Simulation summary

DFT (PBEsol) gives neutral nitrogen at an interstitial site in TaFePt14 (space group P4/mmm) (32-atom host supercell) a density of states within about 0.4 eV of the Fermi level of 0.995 states/eV per atom, a spin polarisation near the Fermi level of -2.73 %, a net spin moment of the cell of 8.361 μB and a largest spin moment on one atom of 3.235 μB.
DFT (PBEsol) predicts that a neutral gold self-interstitial in Ti3AuC (space group Pm-3m) (40-atom host supercell) has a density of states within about 0.4 eV of the Fermi level of 0.760 states/eV per atom.